Simulation summary

diamond-cubic germanium in Fd-3m, vacancy-carbon pair (V_Ge–C_Ge), at the measured lattice, charge -1, spin 1/2, about Cs symmetry, nucleus: Ge with 4 Ge at 2.45 Å, 6.42 Å from the atom with the most spin, mean of 2 alike
functional: HSE
remark: sensitive to the k-mesh; the isotropic part lacks core polarization
germanium-73 hyperfine tensor eigenvalue closest to zero: -1.43 MHz
intermediate-magnitude principal value of the ⁷³Ge hyperfine tensor: -1.44 MHz
⁷³Ge principal hyperfine coupling constant (largest in magnitude): -3.11 MHz